Task: estimate the r2SCAN+SOC result for Rb$_2$ZnF$_6$ (Fm-3m) (using the Rb$_2$HgF$_6$ cell parameters) (remark: doubtful: a missing or small moment may come from starting with too little spin, or none).
Answer: N(E) within ~0.2 eV of E$_F$ 1.107 states/eV per atom

Task: estimate the rVV10 result for BaZn$_2$PtAu (I4mm).
Answer: N(E) within ~0.2 eV of E$_F$ 0.432 states/eV per atom

Task: estimate the DFT (r2SCAN) result for Ir$_2$Ag$_3$ (R-3m).
Answer: N(E) within ~0.2 eV of E$_F$ 0.821 states/eV per atom

Task: estimate the SCAN+rVV10 result for TiPd$_2$ (Immm).
Answer: N(E) within ~0.2 eV of E$_F$ 0.476 states/eV per atom and mean Fermi speed 4.148 10⁵ m/s

Task: estimate the r2SCAN-L result for BaLa2O3 (P-3m1).
Answer: N(E) within ~0.2 eV of E$_F$ 0.381 states/eV per atom

Task: estimate the r2SCAN+D3(BJ)-ATM result for Mo$_5$Nb$_3$ (P4/mmm).
Answer: N(E) within ~0.2 eV of E$_F$ 0.465 states/eV per atom

Q: What does HSE12 give for Mg$_6$AlSn (P4/mmm)?
A: The N(E) within ~0.2 eV of E$_F$ is 0.326 states/eV per atom.

Task: estimate the hybrid DFT (HSE06) result for BaSi$_2$ (P6/mmm) (-3% biaxial strain parallel to (11-20)).
Answer: N(E) within ~0.2 eV of E$_F$ 0.477 states/eV per atom, mean Fermi speed 6.650 10⁵ m/s and average in-plane stress (σ$_{xx}$ + σ$_{yy}$)/2 (tensile > 0) -3.148 GPa